Computed values

1. BaIr4In2Ge4 (I-42m, #121): DFT-r2SCAN ΔE(VB1–VB2) 0.35 eV
2. TbY3V4O16 (C222, #21): DFT-r2SCAN ΔE(VB1–VB2) 0.03 eV
3. CsRbCd2Sb2 (P-3m1): r²SCAN+rVV10 ΔE(VB1–VB2) 0.00 eV
4. RbPrBeF6 (P21/m, #11): DFT-r2SCAN ΔE(VB1–VB2) 0.00 eV
5. C11H9NO2Se (P-1, #2): r²SCAN+rVV10 ΔE(VB1–VB2) 0.00 eV
6. LaPSe (Pnma, #62): r²SCAN+rVV10 ΔE(VB1–VB2) 0.00 eV
7. C16H16ClNO4 (Cc, #9): r²SCAN+rVV10 ΔE(VB1–VB2) 0.00 eV
8. Bi2O3 (Fdd2): DFT-r2SCAN ΔE(VB1–VB2) 0.25 eV
9. Ba2GeS4 (P21/m, #11): r²SCAN+rVV10 ΔE(VB1–VB2) 0.10 eV
10. Rb4As2Se5 (Cm, #8): r²SCAN+rVV10 ΔE(VB1–VB2) 0.00 eV
11. Sr6P3N (R-3, #148): r²SCAN+rVV10 ΔE(VB1–VB2) 0.07 eV
12. NaNF (P21/c, #14): DFT-r2SCAN ΔE(VB1–VB2) 0.01 eV
13. BaYGa3O7 (Cmm2, #35): DFT-r2SCAN ΔE(VB1–VB2) 0.00 eV
14. Ba(OCN)I (Pnma): DFT-r2SCAN ΔE(VB1–VB2) 0.00 eV
15. RbSrBiBr6 (P-31c): r²SCAN+rVV10 ΔE(VB1–VB2) 0.00 eV
16. Li7Ca2CuN4 (Imm2): DFT-r2SCAN ΔE(VB1–VB2) 0.06 eV
17. Rb3Na2CeF9 (P-3m1, #164): DFT-r2SCAN ΔE(VB1–VB2) 0.00 eV
18. K3Y2ScS6 (C2/m, #12): r²SCAN+rVV10 ΔE(VB1–VB2) 0.00 eV
19. Fr2Hf(BO3)2 (R-3m, #166): DFT-r2SCAN ΔE(VB1–VB2) 0.36 eV
20. Tl4V2O7 (P-3m1, #164): DFT-r2SCAN ΔE(VB1–VB2) 0.76 eV
21. Sr7Y6SeF30 (R-3): DFT-r2SCAN ΔE(VB1–VB2) 0.00 eV
22. Li5(PO4)F2 (Amm2, #38): DFT-r2SCAN ΔE(VB1–VB2) 0.21 eV
23. K4MgU3N8 (R-3m, #166): DFT-r2SCAN ΔE(VB1–VB2) 0.00 eV
24. C14H17FN2O2S (P21, #4): r²SCAN+rVV10 ΔE(VB1–VB2) 0.00 eV